Calculated properties

According to HSE06 ΔSCF on r²SCAN geometries, the B_i defect in α-quartz SiO2 [P3221] (charge +1, atom: B with 3 O at 1.31 to 1.52 Å, part of the defect) (remark: such values missed their lab check, which had only other elements) has a B 1s BE shift referenced to the boron-on-silicon defect with charge -1 of 3.15 eV.
At the HSE06 ΔSCF on r²SCAN geometries level, the B_i defect in zinc-blende BN (charge +3, atom: B with 4 N at 1.52 Å and 6 B at 1.96 Å, part of the defect) (remark: such values missed their lab check, which had only other elements) shows a B 1s core-level shift (CLS) referenced to the ideal bulk crystal of 5.50 eV.
At the HSE06 ΔSCF on r²SCAN geometries level, B on Si's site next to interstitial H in 4H-SiC [P63mc] (4H polytype, charge 0, on the Si site with 4 C at 1.89 to 1.90 Å, atom: B with 3 C at 1.65 Å, part of the defect) (remark: such values missed their lab check, which had only other elements) shows a B 1s BE shift referenced to the boron-on-silicon defect with charge -1 of 1.18 eV.
According to r²SCAN ΔSCF on r²SCAN+rVV10 geometries, a B atom (bonded to 3 C, and to N of the surface) of intact adsorbed BMe3 on (0001) face of beta-Si3N4 bearing 6.0 NH2 and 6.0 NH species per square nanometre (at a coverage of 0.67/nm²) (remark: not checked against measurements) has a core-level B 1s binding-energy shift (relative to B bonded to 3 C in gaseous BMe3) of -3.69 eV, an initial-state part of the B 1s shift (relative to B bonded to 3 C in gaseous BMe3) of -1.96 eV and a final-state (screening) part of the B 1s shift (relative to B bonded to 3 C in gaseous BMe3) of -1.73 eV.